LAK on r2SCAN geometries run on amorphous multicomponent oxide with In, Ga and Zn cations in a mole ratio of 5:1:6, O atom (bonded to 2 In and 1 Zn; to 2 In and 2 Zn without the defect; 2.60 Å from the defect) at interstitial H (charge -1; as H on metal; nearest metals Zn at 1.6 Å, In at 2.0 Å, Zn at 2.4 Å, Zn at 2.6 Å and Zn at 3.2 Å) (remark: such values missed their lab check; a learned potential made the glass; usually not the lowest form at this charge; includes a lasting rearrangement of the glass) finished: quadrupole coupling C_Q of ¹⁷O = 3.68 MHz